Simulation summary

When Mo on Sc's site in cubic Sc2O3 in Ia-3 (on the 8a site with 6 O neighbours at a mean 2.12 Å) is calculated with r²SCAN, the d_min(Mo–O), q = -1 is 2.15 Å and the molybdenum displacement from the lattice site in the -1 charge state is 0.18 Å.

We ran HSE06 (relaxed in HSE06) on a water interstitial (H2O or 2 OH) in amorphous In-Ga-Zn oxide of atomic ratio In:Ga:Zn = 2:1:1 (Fermi level at the conduction band minimum, against water vapour) (remark: a learned potential made the glass; not checked against measurements, and a related check on crystals missed; without dispersion) and found that its standard deviation over sites beside voids of the formation energy (charge 0, as a whole molecule) is 0.45 eV.

When NbRuP in Pnma (r2SCAN-relaxed structure, b < a < c) is calculated with r²SCAN, the ballistic-limit conductance per cross-sectional area, current crossing the (111) plane is 0.199 ×10¹⁵ S/m².

We ran PBE0-D3(BJ)//ωB97X-D3(BJ) on the reaction AlOI(g) + e⁻ → AlI(g) + O⁻(g) (remark: not checked against measurements) and found that its 0 K thermochemical threshold energy is 2.89 eV.

We ran harmonic transition-state theory on RPBE//rev-vdW-DF2 on the surface reaction Al(CH₃)₂F_ads → Al(CH₃)F_ads + CH₃_ads over Mo(111) (remark: the saddle has no imaginary mode on a rigid slab) and found that its log10(k_f/s⁻¹) at 200 °C is 6.6, its log10(k_f/s⁻¹) at 300 °C is 7.6, its log10(k_f/s⁻¹) at 400 °C is 8.3, its log₁₀(k_−1/s⁻¹), reverse step, per site with θ = 1 for each reacting adsorbate, T = 300 °C is 8.9 and its log₁₀ of the surface reaction probability per collision from the gas phase at 300 °C is 0.0.

We ran transition-state theory on optB88-vdW//r2SCAN+rVV10 on the reaction C5HF6O2* + H2 → Hhfac + H* at a full inhibitor layer of hexafluoroacetylacetone (enol) (bound by Hhfac → C5HO2F6* + ½ H2; 2.5 per nm²) on bare Ru(0001) (1.57 nm² cell, gas at 10 Pa) (remark: r2SCAN+rVV10 missed its lab check on layers' densities and losses; the adsorbed molecule has a nearly broken bond; with estimated vibrations) and found that its log10 k_fwd (k_fwd in s⁻¹, adsorbed reactant) at 250 °C is 8.2.

When Th2S3-type Ti2O3 in Pnma is calculated with rev-vdW-DF2, the energy of a R3̄c polymorph relative to this structure is 0.007 eV per atom.

We ran ωB97M-V/C-PCM//B3LYP-D4 on Si–O bond cleavage in Si(OH)₂F-OSi(OH)₃ (SiO₂ cluster model) by HF with HCl in aqueous solution (3 more waters included explicitly, 1 mol dm⁻³ etchant with its components already associated, proceeds associatively) (remark: this method missed its lab check) and found that its overall free-energy barrier ΔG‡ (25 °C, largest climb from the reactants or any earlier minimum) is 37.3 kJ/mol and its log10 k (Eyring, per bond, k in s⁻¹, 25 °C, 1 M preassociated etchant) is 6.3.

When single Sr atom on suspended monolayer h-BN with a six-atom nanopore (one ring missing) is calculated with r2SCAN+rVV10 (remark: this method missed its lab check), the adsorption energy at the most stable site, relative to the isolated atom (positive = bound) is 6.44 eV, the most favourable site energy per Sr atom relative to bulk Sr is -4.46 eV and the energy of the lowest-energy site referenced to the adatom on the pristine sheet is -6.21 eV.

When the gas-phase dissociative ionization e⁻ + RuMeF3 → RuMeF2⁺ + F + 2 e⁻ is calculated with CCSD(T)//ωB97X-D3(BJ) (remark: not checked against measurements; a ground state's spin is unsure), the 0 K thermochemical threshold energy is 12.85 eV.

We ran r²SCAN on an O atom (bonded to 1 In and 2 Ga; 3.70 Å from the defect) at an O vacancy (charge +2; the missing O was bonded to 3 In and 1 Zn; nearest metals In at 2.2 Å, Zn at 2.3 Å, In at 2.4 Å, In at 2.6 Å and Ga at 3.1 Å) in glassy InGaZnO₄ (remark: such values missed their lab check; a learned potential made the glass) and found that its electric quadrupole coupling constant C_Q of the O-17 nucleus is 5.75 MHz and its asymmetry η_Q of the quadrupole coupling tensor is 0.07.

When the Si(110) surface with each outermost Si atom capped by one H atom is calculated with r2SCAN on r2SCAN+rVV10 geometries, the out-of-plane electronic dielectric constant at the center of a thin slab is 10.5.